When monoclinic MgHf₅N₆(010) in C2/m (4.7 Å slab) is calculated with BEEF-vdW (remark: doubtful: it includes the strain energy of another functional's geometry), the surface formation energy is 3.29 J m⁻².

When monoclinic Ta₂WMo₈(001) in C2/m (20.5 Å slab) is calculated with MACE-MPA-0 (machine-learned potential), the surface formation energy is 3.37 J m⁻².

When tetragonal Sc₂Sb(101) in P4/nmm (7.3 Å slab) is calculated with DFT-PBEsol, the surface formation energy is 1.55 J m⁻².

We ran DFT (LDA) on monoclinic ordered In₀.₂₅Al₀.₇₅P(010) in Cm (7.9 Å slab) (remark: doubtful: it includes the strain energy of another functional's geometry) and found that its surface formation energy is 0.90 J m⁻².

When the (11-20) surface of CsPdO6I in P312 (10.3 Å film) is calculated with DFT-PBEsol, the surface formation energy is 1.01 J m⁻².

We ran DFT (r2SCAN) on trigonal Ni₂ZnAl₂(0001) in P-3m1 (14.6 Å slab) and found that its surface formation energy is 1.80 J m⁻².

When trigonal SrCuO₆I(11-20) in P312 (7.7 Å slab) is calculated with DFT (r2SCAN), the surface formation energy is 1.20 J m⁻².

We ran r2SCAN+SOC on rhombohedral CdAlSbS(11-20) in R3m (8.5 Å slab) (remark: doubtful: it includes the strain energy of another functional's geometry) and found that its surface formation energy is 0.47 J m⁻².

We ran MACE-MPA-0 (machine-learned potential) on hexagonal FeAl₆Si₂(10-10) in P-62m (5.8 Å slab) and found that its surface formation energy is 0.91 J m⁻².

We ran r2SCAN+rVV10 on trigonal SrCa₂N₂(11-20) in P-3m1 (9.8 Å slab) and found that its surface formation energy is 1.26 J m⁻².

When tetragonal VPd(001) in P4/nmm (11.9 Å slab) is calculated with optB86b-vdW (remark: doubtful: it includes the strain energy of another functional's geometry), the surface formation energy is 1.90 J m⁻².

We ran MACE-MPA-0 (machine-learned potential) on tetragonal NbNi₂(001) in I4/mmm (3.9 Å slab) and found that its surface formation energy is 2.40 J m⁻².